Computed values

Formula, Case, Functional, Remark, Length of the shortest adsorbate-to-surface I-Cu bond [angstrom]
InI3 on clean Cu(111), "adsorbed as the whole molecule, 1.14 per square nanometre", vdW-DF2, "partly dissociated, with a bond stretched by over 18%; at best metastable, as a reacted form is lower in r2SCAN+rVV10", 2.88